Simulation summary

| compound | system | method | remark | mean bond length of N bound to 4 cations (at the polarization's positive face) [Å] | mean Bader charge of N bound to 4 cations (at the polarization's positive face) [e] | mean bond length of NH3 bound to 1 cation (at the polarization's positive face) [Å] | mean Bader charge of NH3 bound to 1 cation (at the polarization's positive face) [e] | mean bond length of O bound to 4 cations (at the polarization's positive face) [Å] | mean Bader charge of O bound to 4 cations (at the polarization's positive face) [e] |
|---|---|---|---|---|---|---|---|---|---|
| freestanding (0001)-oriented film of wurtzite ZnO (P63mc, 6 cation layers thick) | 2×2 cell, adsorbates: NH2⁻ (positive face) and H⁺ (negative face), coverage 4 per 36 Å² on each face | r²SCAN+rVV10 | not checked against measurements | 1.90 | -1.48 | 2.11 | 0.06 | 1.97 | -1.27 |